{"compound": "HfZrN2", "space_group": "P-6m2", "system": "(11-20) surface, 9.5 Å film", "method": "PBE", "electronic density of states near the Fermi level (within about 0.2 eV) [states/eV per atom]": 0.502}
{"compound": "HfTiS2Se2", "space_group": "Pm", "system": "sheet, 3 layers", "method": "PBE+D3(BJ)", "remark": "doubtful", "electronic density of states near the Fermi level (within about 0.2 eV) [states/eV per atom]": 0.120}
{"compound": "hcp Ir", "space_group": "P6₃/mmc", "system": "(101̄0) face, 9.4 Å film", "method": "WC", "electronic density of states near the Fermi level (within about 0.2 eV) [states/eV per atom]": 1.161}
{"compound": "LuNi2B2C", "space_group": "I4/mmm", "system": "(100) surface, 3.4 Å film", "method": "PBE", "electronic density of states near the Fermi level (within about 0.2 eV) [states/eV per atom]": 0.515}
{"compound": "rhombohedral VSiC₂", "space_group": "R3m", "system": "(112̄0) face, 9.2 Å film", "method": "PBEsol", "electronic density of states near the Fermi level (within about 0.2 eV) [states/eV per atom]": 0.442}
{"compound": "Mg2Pb", "space_group": "P-3m1", "system": "(10-10) surface, 8.8 Å film", "method": "PBEsol", "electronic density of states near the Fermi level (within about 0.2 eV) [states/eV per atom]": 0.502}
{"compound": "monoclinic HfVS₄", "space_group": "P2/m", "system": "2D slab, 1 layer", "method": "PBE", "electronic density of states near the Fermi level (within about 0.2 eV) [states/eV per atom]": 0.413, "spin polarization near the Fermi level [%]": 92.41, "maximum local spin moment [Bohr magnetons]": 1.300}
{"compound": "tetragonal LaMn₂Si₂", "space_group": "I4/mmm", "system": "(101) face, 11.1 Å film", "method": "PBE", "electronic density of states near the Fermi level (within about 0.2 eV) [states/eV per atom]": 0.751, "spin polarization near the Fermi level [%]": -10.78, "maximum local spin moment [Bohr magnetons]": 2.850}
{"compound": "cubic RuCoNiAl", "space_group": "F4̄3m", "method": "LDA", "electronic density of states near the Fermi level (within about 0.2 eV) [states/eV per atom]": 1.182, "average v_F [10⁵ m/s]": 1.815, "spin polarization near the Fermi level [%]": 14.54, "maximum local spin moment [Bohr magnetons]": 0.824}
{"compound": "tetragonal CoAl₂", "space_group": "I4/mmm", "system": "(001) face, 4.1 Å film", "method": "WC", "electronic density of states near the Fermi level (within about 0.2 eV) [states/eV per atom]": 1.272}
{"compound": "NiFe", "space_group": "P-6m2", "system": "(11-20) surface, 6.2 Å film", "method": "PBEsol", "electronic density of states near the Fermi level (within about 0.2 eV) [states/eV per atom]": 1.052, "spin polarization near the Fermi level [%]": -68.51, "maximum local spin moment [Bohr magnetons]": 2.956}
{"compound": "orthorhombic TiNbGe₂", "space_group": "Cmmm", "method": "PBE", "electronic density of states near the Fermi level (within about 0.2 eV) [states/eV per atom]": 0.527, "average v_F [10⁵ m/s]": 4.196}